Computed values

crystal, space group, functional, result
Mn2O3F, #38, r²SCAN+U, calculated energy gap 0.00 eV
PrMgSn, I4/mmm, r2SCAN, V/N 27.9 Å³/atom